| compound | space group | case | theory | remark | highest phonon wavenumber at q = 0 (without LO–TO splitting) [cm-1] |
|---|---|---|---|---|---|
| CsSrP | R-3m, no. 166 | - | PET-OMat-S (machine-learned potential) | without LO-TO splitting | 218 |
| MnFePtGa | F-43m, no. 216 | with the lattice vectors of MnFeNiGa | DFT-HSE06 | doubtful; without LO-TO splitting | 267 |